Computed values

Crystal; Space group; Functional; Result
BiCoF5; C2/c; r2SCAN+U; "hole effective mass along b 16 m_0; hole mass 9° off the a-axis 19 m_0; hole mass 9° off the ab-plane normal 41 m_0"
C32H28N4NiO8; P-1; r2SCAN+rVV10 shifted to the HSE06 gap; "long-wavelength limit of the optical refractive index n∞ 1.74; clamped-ion dielectric permittivity ε(∞) 3.03; n(589 nm) 1.78; birefringence in the long-wavelength limit 0.292; Δn(589 nm) 0.332; Abbe's number 24"